r2SCAN+D3(BJ) predicts that zinc selenide (ZnSe) (P4/nmm) (-1.5% biaxial strain parallel to (001)) has a frequency of the lowest Γ-point optical mode (negative values denote imaginary frequencies) of 88.08 1/cm.

rigid-ion Morse (force field) gives Zr2GeO6 (I4/mmm) a frequency of the lowest Γ-point optical mode (negative values denote imaginary frequencies) of -172.6 1/cm.

PET-MAD-S 1.6 (machine-learned potential) gives Zn4Sb2S (P4/mmm) a frequency of the lowest Γ-point optical mode (negative values denote imaginary frequencies) of -122.1 1/cm.

SevenNet-l3i5 (machine-learned potential) gives NbMoN2 (P-6) a frequency of the lowest Γ-point optical mode (negative values denote imaginary frequencies) of 72.68 1/cm.